barium copper sulfur fluoride (P4/nmm) by r2SCAN+rVV10 → shear modulus 32 GPa, Young's modulus 84 GPa
Rb2Se(110) (Fm-3m)/Ga2O3(100) (C2/m) interface by r2SCAN+rVV10 with HSE06 band edges → valence offset (film less substrate) 2.18 eV, conduction offset (film less substrate) 0.646 eV
CaSb2O6(11-20) (P-31m)/Si(111) (Fd-3m) interface, fit 2 by r2SCAN+rVV10 with HSE06 band edges → valence offset (film less substrate) -3.20 eV, conduction offset (film less substrate) 0.491 eV
NbN(10-10) (P-6m2) contact on In6WO12(11-20) (R-3) by r2SCAN+rVV10 with HSE06 band edges (remark: this method failed a lab check: a barrier's change between two metals on one substrate) → electron barrier 0.686 eV, hole barrier 3.03 eV
Fm-3m K2S(110) on F-43m ScNiBi(110) by r2SCAN+rVV10 with HSE06 band edges → valence offset (film less substrate) -3.39 eV, conduction offset (film less substrate) -0.240 eV
LaOBr/SnS vdW heterojunction by HSE06 with r2SCAN's spin-orbit shift → calculated lower sheet's gap 2.13 eV, calculated upper sheet's gap 5.54 eV
SrxCa1−xSnO3 (x = 0.5)/BaTiO3 on BaTiO3(001) by a dielectric-dependent hybrid with spin–orbit coupling (remark: this method failed a lab check: barrier for electrons) → electron barrier from the first layer into the second -0.461 eV
SnTe(100) (Fm-3m)/TbVO4(110) (I41/amd) interface by r2SCAN+rVV10 with HSE06 band edges (remark: 4f levels left out) → valence offset (film less substrate) 4.04 eV, conduction offset (film less substrate) -0.161 eV
I4/mmm Ca4As2O(001) on P-421m BaSe3(001) by r2SCAN+rVV10 with HSE06 band edges → valence offset (film less substrate) 0.372 eV, conduction offset (film less substrate) 0.374 eV
monolayer MoSSe (S side down) on Pd(111) by r2SCAN+rVV10 → unrelaxed work of separation 1.42 J/m², spacing 2.23 Å, work function of the contact 5.28 eV, change of vacuum level on adding the sheet -0.856 eV
CeO2(110) (Fm-3m)/K2Pt(110) (Fm-3m) interface by r2SCAN+rVV10 with HSE06 band edges → valence offset (film less substrate) -1.66 eV, conduction offset (film less substrate) -0.00410 eV
HfZrO4(001) (P21) [ferroelectric hafnia (100)] on top of GeSb2Te4(0001) (R-3m) by r2SCAN+rVV10 → work of separation 0.334 J/m², shortest distance across 3.17 Å, interface dipole 0.212 eV
In(101) (I4/mmm) on top of Mo(111) (Im-3m) by r2SCAN+rVV10 → work of separation 3.08 J/m², shortest distance across 2.83 Å, contact potential -0.0209 eV
Im-3m Na(100) on Pmmn Cu3Sn(001) by r2SCAN+rVV10 → work of separation 1.32 J/m², shortest distance across 2.82 Å, contact potential -1.96 eV
La2O3(0001) (P-3m1) on top of CuBS2(110) (I-42d) by r2SCAN+rVV10 → work of separation 0.948 J/m², shortest distance across 1.36 Å, interface dipole -1.20 eV
Mg(OH)2/MoSTe vdW heterojunction by r2SCAN+rVV10 with HSE06 band edges → electron barrier from the lower sheet into the upper 2.24 eV